Simulation summary

[DFT (r2SCAN)] SrCu2O2 (space group I4_1/amd): atomic volume = 14.6 Å³ per atom
[the study of doping limits (r2SCAN+rVV10, against HSE06's band edges)] CsBi2CuS4 (space group Cmc2_1): CBM energy minus n-type Fermi-level pinning energy = 0.27 eV, p-type pinning level E_pin − E_VBM = 0.16 eV
[DFT (r2SCAN)] kagome CoSn: bulk modulus K = 111 GPa
[DFT (r2SCAN)] Ti6C2N (space group P4_2/mnm): atomic volume = 12.8 Å³ per atom
[G₀W₀@r2SCAN] InAsS4 (space group I-4): calculated Eg^QP (G₀W₀) = 3.44 eV
[DFT (r2SCAN)] rock-salt HfC (space group Fm-3m), neutral C vacancy: change in net magnetic moment per vacancy = 0.00 Bohr magnetons
[r2SCAN+rVV10] MgAl2GeN4 (space group Pmn21), (230) surface: surface energy γ = 2.34 J/m2
[DFT (r2SCAN)] manganese gallium nitride (Mn3GaN) (space group Pm-3m): maximum local magnetic moment = 3.14 Bohr magnetons, saturation magnetic polarisation Js = 0.64 T, absolute value of the spin polarization at EF = 14 %, energy gain of the FM state over the most stable alternative spin configuration = -108 meV per magnetic atom; vs experiment: ordered moment 2.34 μB (cubic, for Mn, 4.2 K)
[DFT (r2SCAN)] TcCuAl2 (space group P4/mmm): ΔEf = -0.42 eV atom⁻¹
[an optimally tuned hybrid (PBE-based)] Ag2ZnSiTe4 (space group I-4): tuned fraction of short-range exact exchange = 31.9 %, second central moment of the Wannier function used in the tuning procedure = 3.18 Å²
[HSE06+D3] AgCuCdGeSe4 (space group I-4): magnetization M = 0.00 μB per atom
[DFT (r2SCAN)] CuAu-I ordered In0.5Ga0.5As (space group P-4m2), neutral indium vacancy (V_In) (remark: unsure): change in net magnetic moment per vacancy = 0.00 Bohr magnetons